formula & symmetry & system & theory & result \\
\hline
tetragonal ordered HfGe0.5Si0.5O4 & No. 82 & substitutional indium on the hafnium site (site 1 of 2), 1 out of 4 & MACE-MPA-0 (machine-learned potential) & ΔE_sub 7.82 eV \\
orthorhombic Mn1 Ni1 P1 & No. 62 & (010)-oriented surface, 3.4 Å thick film & DFT-PBE & magnetic moment 1.16 Bohr magnetons per atom \\